Computed values

HSE gives Mn2EuSb2 (P-3m1, trigonal) (remark: not the ground state) an electronic DOS in a window of about ±0.2 eV centered on the Fermi energy of 0.054 states/eV per atom, a DOS spin polarization near E_F of -42.91 % and a largest single-site spin moment (m_max) of 7.066 μ_B.